cobalt impurity at the CSL Σ5 (210)[001] symmetric tilt boundary in fcc copper, solute swapped for a Cu atom 1.7 Å from the plane of the boundary, one per 0.86 nm² of boundary area
functional: r2SCAN
remark: this method missed its lab check
segregation energy relative to a substitutional site in bulk Cu (negative = favorable segregation): -0.01 eV